Calculations on Hf3FeCo2Pt6 (C2/m) with rev-vdW-DF2 (remark: doubtful: it includes the strain energy of another functional's geometry) yield an energy of mixing from HfCoPt2 and HfFePt2 in the P4/mmm structure of 5.772 meV/atom.